Computed values

| crystal | space group | case | theory | valence band maximum below the vacuum level [eV] |
|---|---|---|---|---|
| rhombohedral ordered Ga₀.₇₅Al₀.₂₅P₀.₇₅Sb₀.₂₅(112̄0) slab | No. 160 | 4.0 Å thick film | r²SCAN+D4 | 5.69 |